First-principles data

Formula & Case & Functional & Remark & ε(+1/0) − E$_{VBM}$, a-In$_2$O$_3$ [eV] \\
\hline
O vacancy with added NH near the a-HfO$_2$/a-In$_2$O$_3$ interface & 2.4 Å deep in a-In$_2$O$_3$, measured from interface 1 & HSE06 & one site in one model; a metastable level; the glass itself may hold the carrier; the passivant doesn't stay bonded at the defect; this method missed its lab check & 1.66 \\